compound	symmetry	theory	remark	maximum zone-center phonon frequency (no LO-TO splitting) [cm^-1]
Pt-Pd-Cu compound PtPdCu2	Fm-3m	GGA-PBEsol	without LO-TO splitting	222
Zn5S2SeTe2	I-4m2	MACE-MPA-0 (machine-learned potential)	without LO-TO splitting	281
Ni-Au-Sn-Bi compound NiAuSnBi	P3m1	MACE-MPA-0 (machine-learned potential)	without LO-TO splitting	176
SnMgPAs	Cc	SevenNet-0+D3(BJ) (machine-learned potential)	without LO-TO splitting	353
Sn2GeSiO8	Imm2	MACE-MPA-0+D3(BJ) (machine-learned potential)	without LO-TO splitting	825
Sc3CoIn2	P4/mmm	MACE-MPA-0 (machine-learned potential)	without LO-TO splitting	232
Fe4Co3	I4/mmm	MACE-MPA-0 (machine-learned potential)	without LO-TO splitting	271
MnCo2	Cmcm	r²SCAN	without LO-TO splitting	325